{"formula": "In2AlPAs2 (010) surface", "sg": "Cm", "case": "8.2 Å thick layer", "xc": "HSE06@PBE", "valence band maximum below the vacuum level [eV]": 5.57}
{"formula": "zinc-blende CdO", "xc": "GGA-PBEsol", "isotropic shear modulus μ (Hill approximation) [GPa]": 15.19, "Hill-averaged Young's modulus [GPa]": 43.48, "c11 [GPa]": 112.9, "c12 [GPa]": 101.1, "c44 [GPa]": 28.07, "ν_H": 0.431}
{"formula": "Ag3ClBr2", "sg": "P-3m1", "case": "Zn_Ag defect (next to 3 Br and 3 Cl), substituted fraction x = 1/12", "xc": "PBE+D4", "remark": "doubtful: it includes the strain energy of another functional's geometry", "substitution energy [eV]": 0.27}
{"formula": "ferroelectric LiNbO3 (11-20) surface", "sg": "R3c", "case": "10.3 Å thick layer", "xc": "HSE06@PBE", "E_vac − E_CBM [eV]": 3.08, "lab value": "LiNbO3 (R3c): electron affinity = 1.5 eV"}
{"formula": "Y3Cu2", "sg": "P63/m", "xc": "LDA (VWN)", "theoretical band gap [eV]": 0.00}
{"formula": "Ga2PAs", "sg": "P-4m2", "case": "(100) surface, 9.8 Å film", "xc": "PBEsol+D3", "remark": "doubtful: it includes the strain energy of another functional's geometry", "E_surf [J/m2]": 0.99}
{"formula": "RuCoSi2Sb2 (11-20) surface", "sg": "R3m", "case": "6.2 Å thick layer", "xc": "SevenNet-l3i5 (machine-learned potential)", "E_surf [J/m2]": 0.85}
{"formula": "L12 ZrIr3", "sg": "Pm-3m", "xc": "DFT-LDA", "formation energy per atom [eV/atom]": -0.77}
{"formula": "Cs2ZrPAs (100) surface", "sg": "Immm", "case": "5.2 Å thick layer", "xc": "GGA-PBE", "E_surf [J/m2]": 0.18}
{"formula": "Ta3Hf2MnSb2", "sg": "Pm", "xc": "SevenNet-l3i5 (machine-learned potential)", "isotropic shear modulus μ (Hill approximation) [GPa]": 45.59, "Hill-averaged Young's modulus [GPa]": 124.5, "frequency of the highest optical mode at Γ in the computed cell [cm⁻¹]": 189.7, "mixing energy relative to Ta3Mn3Sb2 and Ta3Hf3Sb2 in the Pmm2 structure [meV atom⁻¹]": -16.62}
{"formula": "Sr2Ir3O8", "sg": "R-3m", "xc": "SevenNet-0 (machine-learned potential)", "V/N [Å3/atom]": 14.4}
{"formula": "BaSrZrSnO6", "sg": "I4/mmm", "xc": "GGA-PBE", "theoretical band gap [eV]": 2.61}
{"formula": "Al6P2AsSb3", "sg": "Pmm2", "case": "Ru substituting for Al (site 5 of 6), 1 in 24", "xc": "r²SCAN+D3(BJ)", "remark": "doubtful", "M_tot per cell [Bohr magnetons]": 1}
{"formula": "TaV4Cr", "sg": "F-43m", "case": "Mo_Ta defect, substituted fraction x = 1/4", "xc": "GGA-PBEsol", "remark": "doubtful: it includes the strain energy of another functional's geometry", "substitution energy [eV]": 0.42}
{"formula": "Ga5NP3As (100) surface", "sg": "Imm2", "case": "7.5 Å thick layer", "xc": "optB88-vdW", "theoretical band gap [eV]": 0.45}
{"formula": "Li6F5Cl", "sg": "P2/m", "case": "O_F defect (site 2 of 3), substituted fraction x = 1/10", "xc": "GGA-PBE", "remark": "doubtful", "M_tot per cell [Bohr magnetons]": 0.999}